Computed values

- monoclinic AlClBrI in P2₁/m: PET-MAD-S 1.6+D3(BJ) (machine-learned potential) lowest q = 0 optical phonon frequency ν_opt (minus sign if imaginary) 24.12 cm^-1
- orthorhombic Pt-Pd-Ga compound Pt₂PdGa in Fmmm: GGA-PBEsol lowest q = 0 optical phonon frequency ν_opt (minus sign if imaginary) 58.43 cm^-1, λ 0.318, electron MFP at room temperature 6.315 nm